r2SCAN+rVV10 predicts that Zn-Ti codoped zincblende GaN with 16.7% and 16.7% of the cations replaced, respectively (fully relaxed, single Ga32Zn8Ti8N48 SQS) has a mean Bader charge of Ga of 1.65 e, a mean Bader charge of Ti of 2.03 e, a mean Bader charge of Zn of 1.11 e and a mean Bader charge of N of -1.62 e.